Calculated properties

At the r2SCAN level, Tl$_{2}$Cu$_{2}$Zr$_{3}$S$_{8}$ (space group C2/m, No. 12) shows an electron density-of-states effective mass of 1.3 m_0, an effective DOS N$_{c}$ (T = 300 K) of 3.6e+19 cm^-3, a gap to the next-higher conduction band of 0.03 eV, a hole effective mass m$_{h}$* of 0.76 m_0, an effective hole mass for density of states calculations of 2.0 m_0 and an effective density of states at the valence band edge at 300 K of 6.9e+19 cm^-3.